First-principles data

Ag2SrSe2 (C2/c, No. 15) by r2SCAN => orientationally averaged effective hole mass (harmonic average) 0.593 m_0
MgAl2PbO6 (R3) by optPBE-vdW => orientationally averaged effective hole mass (harmonic average) 1.767 m_0, GH 94.67 GPa, VRH-averaged elastic modulus E 238.2 GPa, elastic modulus C11 332.6 GPa, elastic modulus C12 126.8 GPa
CuYS2 (C2/m, No. 12) by mTASK => orientationally averaged effective hole mass (harmonic average) 0.943 m_0
Ca3La3As2PS3 (Cm) by r2SCAN+D3(BJ) => orientationally averaged effective hole mass (harmonic average) 0.664 m_0
carbon dioxide (C2/c, No. 15), at 6 gigapascals by rVV10 => orientationally averaged effective hole mass (harmonic average) 2.439 m_0
C10H14O4Pt (P-1, No. 2), biaxially strained by -1.6% in the (001) plane by rVV10 (remark: doubtful) => orientationally averaged effective hole mass (harmonic average) 2.023 m_0
MnGeCl4 (C2/m, No. 12) by rVV10 (remark: doubtful) => orientationally averaged effective hole mass (harmonic average) 1.405 m_0
ZrTiNi2Si2 (P-4m2), on the lattice of ZrTiPt2Si2 by N12 => orientationally averaged effective hole mass (harmonic average) 0.857 m_0, GH 60.83 GPa, VRH-averaged elastic modulus E 144.4 GPa, elastic modulus C11 163.8 GPa, elastic modulus C12 27.45 GPa
xenon (Fm-3m, No. 225) by rVV10 (remark: doubtful) => orientationally averaged effective hole mass (harmonic average) 1.157 m_0
Ge2Pb3ZnO6 (P4mm, No. 99) by r2SCAN+rVV10 => orientationally averaged effective hole mass (harmonic average) 0.877 m_0
Be2Cd5STe6 (Cm, No. 8) by r2SCAN => orientationally averaged effective hole mass (harmonic average) 0.291 m_0
VSc2PO8 (I-4m2, No. 119), at 3 gigapascals by r2SCAN => orientationally averaged effective hole mass (harmonic average) 5.177 m_0
AlIn2P3 (Imm2, No. 44) by mBJ => orientationally averaged effective hole mass (harmonic average) 0.337 m_0
SnCaSrGeSe4 (P1, No. 1) by r2SCAN (remark: doubtful) => orientationally averaged effective hole mass (harmonic average) 0.549 m_0
InNaGeS4 (I-4, No. 82) by WC (remark: doubtful) => orientationally averaged effective hole mass (harmonic average) 1.110 m_0
C10H6Cl2N2S2 (P-1, No. 2), at 1 gigapascals by r2SCAN+D3(BJ)-ATM (remark: doubtful) => orientationally averaged effective hole mass (harmonic average) 4.744 m_0
CuRb2Br7 (I4/mmm, No. 139) by vdW-DF-C09 (remark: doubtful: the gap is so narrow that the bands may be inverted) => orientationally averaged effective hole mass (harmonic average) 3.954 m_0
CaMgSi2P4 (I-4) by LDA => orientationally averaged effective hole mass (harmonic average) 0.461 m_0
ZnBe3S2Te2 (P3m1, No. 156) by AK13 => orientationally averaged effective hole mass (harmonic average) 0.403 m_0
Ag3La3Sb4 (I-43d, No. 220), in the unit cell of La3Au3Sb4 by PBEsol => orientationally averaged effective hole mass (harmonic average) 0.501 m_0
HgZn2CdSe4 (I-4, No. 82) by PBEsol => orientationally averaged effective hole mass (harmonic average) 0.103 m_0
K4Ta3NbO12 (Im-3m) by r2SCAN+rVV10 (remark: doubtful) => orientationally averaged effective hole mass (harmonic average) 1.452 m_0
POF (P2_1, No. 4), ε = +3.6% along [001], all other strain components zero by SG4 (remark: doubtful) => orientationally averaged effective hole mass (harmonic average) 1.343 m_0
Hg2PdK2Cl8 (C2/m, No. 12) by r2SCAN (remark: doubtful) => orientationally averaged effective hole mass (harmonic average) 4.166 m_0
HfBaAsPO8 (Cm, No. 8), biaxially strained by +0.8% in the (100) plane by r2SCAN (remark: doubtful) => orientationally averaged effective hole mass (harmonic average) 3.821 m_0
NbRb2O3F (I4mm, No. 107) by LDA => orientationally averaged effective hole mass (harmonic average) 1.574 m_0
AlScLu2O6 (C2/m, No. 12), uniaxially strained by -1.5% along [010] by r2SCAN => orientationally averaged effective hole mass (harmonic average) 1.240 m_0, energy difference ΔE with respect to the unstrained lattice 2.082 meV/atom, uniaxial normal stress (compression negative) -4.082 GPa
C8H6O4S2W (P-1, No. 2), at 1 gigapascals by r2SCAN+D3(BJ) (remark: doubtful: the cell isn't fully relaxed) => orientationally averaged effective hole mass (harmonic average) 3.408 m_0
PtC2O4 (P2_1/c, No. 14) by MS-PBEl => orientationally averaged effective hole mass (harmonic average) 1.748 m_0
Ag4SiCS6 (Pm) by r2SCAN => orientationally averaged effective hole mass (harmonic average) 0.598 m_0, optical transition energy (median) 4.981 eV
LiLu2NbO6 (P21/c), on the lattice of LiLa2NbO6 by r2SCAN (remark: doubtful) => orientationally averaged effective hole mass (harmonic average) 3.391 m_0
C12H12S4 (P2_1/c, No. 14) by TASK => orientationally averaged effective hole mass (harmonic average) 0.886 m_0